First-principles data

crystal; case; functional; remark; result
Al-for-Si substitution at the (011) twin boundary of C54-TiSi₂; 0.88 solute atoms nm⁻², cell setting with a shortest and c longest; RPBE; "not checked against measurements; the solute's site lies off the boundary plane"; segregation energy from the same sort of site in bulk TiSi2 (negative if bound) (most stable site) 0.00 eV
Al substituting for one Si atom at a depth of 1.9 Å in Co/Si-terminated CoSi₂(110); -; rev-vdW-DF2; -; "height of Al above the clean surface's top atoms -1.87 Å; displacement of Al from the lattice site 0.01 Å; distance from Al to the nearest Co 2.39 Å; distance from Al to the nearest Si 2.60 Å; Bader charge of Al 1.99 e; largest displacement of a host atom 0.09 Å"
gas-phase dissociation ZnHPh⁺ → ZnH + Ph⁺; -; ωB97M-V//ωB97X-D3(BJ); not checked against measurements; dissociation energy at 0 K 2.87 eV
unsupported 6-cation-layer (001) slab cleaved from ferroelectric o-HfO₂ (Pca21); polar axis along c, 2 H₂O adsorbed on each surface and 1 H⁺ transferred from the positive to the negative surface per 26 Å² cell; PBEsol on r²SCAN+rVV10 geometries; "not checked against measurements; sensitive to the arrangement of H"; vacuum level at the polarization's positive face minus that at its negative face 0.69 eV